Cu$_4$MnTe$_4$ [I$\bar{4}$2m, No. 121] was studied in GGA-PBEsol, where its average DOS within approximately ±0.4 eV of the Fermi level equals 0.425 states/eV per atom, its spin polarization near the Fermi level equals 38.39 % and its largest local magnetic moment (spin contribution) equals 3.513 μB.